r²SCAN gives Bi at the Σ5 (310)[001] symmetric tilt grain boundary in bcc Mo (substituting for Mo 2.1 Å from the boundary plane, one solute atom per 0.78 nm²) (remark: this method missed its lab check) an E_seg relative to a substitutional site in bulk Mo (negative if bound) of -0.62 eV.